With r2SCAN, we obtain for Ra2LuNpO6 (Fm-3m) a total magnetic moment per atom of 0.00 μ_B/atom.
With r2SCAN, we obtain for triclinic Y₃CoC₄ (P1̄) a lightness in the CIE L*a*b* color space of 74, a colour parameter a* of 1, a color parameter b* of 4 and a CIELAB chroma of 4.